formula & symmetry & functional & result \\
\hline
TlAgO(SeO4) & C2/c & r²SCAN & theoretical lowest direct bandgap 0.89 eV; theoretical band gap with SOC 0.76 eV \\
Cs4Na2BiSb & P-6m2 & HSE & theoretical lowest direct bandgap 0.80 eV; theoretical band gap with SOC 0.36 eV; theoretical direct band gap with SOC 0.36 eV \\